Computed values

Crystal  Symmetry  Case  Functional  E_form [eV/atom]
Hf15SbN8  Imm2  -  r²SCAN  -1.20
Mn2Si  P6_3/mmc  -  r²SCAN  -0.26
Y2BaS4  Pnma  -  HSE  -2.40
8-manganese tetraphosphide  C2/c  -  r²SCAN  -0.34
Ti3Sn  Pm-3m  no spin  r2SCAN+rVV10  -0.31
SnLa2O  P4/nmm  -  r2SCAN+rVV10  -2.12
YBi3Ru4O14  R-3m  -  r²SCAN  -1.53
Tl2Ca3Br8  C2/m  -  r2SCAN+rVV10  -1.87